Simulation summary

compound	space group	theory	formation energy from the elements [eV/atom]
SnCd2ZnO4	Imma	HSE06 hybrid DFT	-0.94